According to r2SCAN, Ti3Mo3Ge2Si (space group P-62m) has a shear modulus of 81.2 GPa, a Young's modulus of 212 GPa, a negative ratio of transverse to axial strain of 0.31, a ρ of 7.24 g/cm³, a bulk modulus B of 184 GPa and a universal elastic anisotropy index of 0.04.
At the r2SCAN level, intermetallic Ca2Zn6Sn (space group P-3m1) shows a shear modulus of 18.4 GPa, a Young's modulus of 49.9 GPa, a negative ratio of transverse to axial strain of 0.36, a ρ of 5.62 g/cm³, a bulk modulus B of 58.9 GPa and a universal elastic anisotropy index of 4.4.
At the r2SCAN level, samarium molybdate (space group C2/c) shows a shear modulus of 17.3 GPa, a Young's modulus of 48.2 GPa, a negative ratio of transverse to axial strain of 0.39, a ρ of 5.45 g/cm³, a bulk modulus B of 74.7 GPa and a universal elastic anisotropy index of 11. As measured, Sm2Mo3O12 (phase not stated) has a density of 5.36 g/cm³.
At the r2SCAN level, intermetallic Ti2Ni9Al (space group P4/mmm) shows a shear modulus of 105 GPa, a Young's modulus of 269 GPa, a negative ratio of transverse to axial strain of 0.29, a ρ of 8.03 g/cm³, a bulk modulus B of 211 GPa and a universal elastic anisotropy index of 0.84.
At the r2SCAN level, barium nickel silicide (Ba2NiSi3) (space group P-62m) shows a shear modulus of 31.9 GPa, a Young's modulus of 79.7 GPa, a negative ratio of transverse to axial strain of 0.25, a ρ of 4.73 g/cm³, a bulk modulus B of 52.5 GPa and a universal elastic anisotropy index of 0.42.
At the r2SCAN+rVV10 level, HfZr3S8 (space group R-3m) shows a shear modulus of 19.7 GPa, a Young's modulus of 50.0 GPa, a negative ratio of transverse to axial strain of 0.27, a ρ of 4.21 g/cm³, a bulk modulus B of 26.9 GPa and a universal elastic anisotropy index of 14.
According to r2SCAN, ruthenium indium silicide (Ru5InSi4) (space group P4/mmm) has a shear modulus of 89.7 GPa, a Young's modulus of 239 GPa, a negative ratio of transverse to axial strain of 0.33, a ρ of 9.22 g/cm³, a bulk modulus B of 237 GPa and a universal elastic anisotropy index of 1.3.
According to r2SCAN, intermetallic MnFe7 (space group I4/mmm) has a shear modulus of 71.2 GPa, a Young's modulus of 186 GPa, a negative ratio of transverse to axial strain of 0.30, a ρ of 7.59 g/cm³, a bulk modulus B of 158 GPa and a universal elastic anisotropy index of 1.6.
At the r2SCAN+rVV10 level, C2H8B2F6LiNO (space group Cmcm) shows a shear modulus of 11.0 GPa, a Young's modulus of 27.5 GPa, a negative ratio of transverse to axial strain of 0.25, a ρ of 1.80 g/cm³, a bulk modulus B of 18.4 GPa and a universal elastic anisotropy index of 0.45.
According to r2SCAN+rVV10, C6H15ClN2O (space group P2_1) has a shear modulus of 6.7 GPa, a Young's modulus of 17.3 GPa, a negative ratio of transverse to axial strain of 0.29, a ρ of 1.26 g/cm³, a bulk modulus B of 12.4 GPa and a universal elastic anisotropy index of 0.82.
According to r2SCAN, silver trifluoride (space group Pnma) has a shear modulus of 16.1 GPa, a Young's modulus of 35.3 GPa, a negative ratio of transverse to axial strain of 0.10, a ρ of 4.41 g/cm³, a bulk modulus B of 13.4 GPa and a universal elastic anisotropy index of 2.8.
At the r2SCAN+rVV10 level, barium silver arsenide (BaAgAs2) (space group Cmcm) shows a shear modulus of 24.9 GPa, a Young's modulus of 65.8 GPa, a negative ratio of transverse to axial strain of 0.32, a ρ of 6.57 g/cm³, a bulk modulus B of 60.9 GPa and a universal elastic anisotropy index of 0.34.
According to r2SCAN, intermetallic Fe2Ni7 (space group P-62m) has a shear modulus of 80.0 GPa, a Young's modulus of 213 GPa, a negative ratio of transverse to axial strain of 0.33, a ρ of 8.88 g/cm³, a bulk modulus B of 208 GPa and a universal elastic anisotropy index of 0.87.
According to r2SCAN, strontium palladium chromium oxide (SrPdCr2O8) (space group P-3) has a shear modulus of 18.4 GPa, a Young's modulus of 41.8 GPa, a negative ratio of transverse to axial strain of 0.13, a ρ of 4.06 g/cm³, a bulk modulus B of 9.9 GPa and a universal elastic anisotropy index of 7.3.
According to r2SCAN, AgScP2O7 (space group C2) has a shear modulus of 48.5 GPa, a Young's modulus of 130 GPa, a negative ratio of transverse to axial strain of 0.34, a ρ of 4.08 g/cm³, a bulk modulus B of 131 GPa and a universal elastic anisotropy index of 1.6.
At the r2SCAN+rVV10 level, lithium barium antimonide (Li4Ba3Sb4) (space group Immm) shows a shear modulus of 26.3 GPa, a Young's modulus of 63.1 GPa, a negative ratio of transverse to axial strain of 0.20, a ρ of 4.90 g/cm³, a bulk modulus B of 34.4 GPa and a universal elastic anisotropy index of 0.38.